OFR2 run on Rh3CaGe2 in P6/mmm (remark: doubtful: the k-mesh, or the interpolation on it, may be too coarse) finished: N(E) within ~0.2 eV of EF = 0.322 states/eV per atom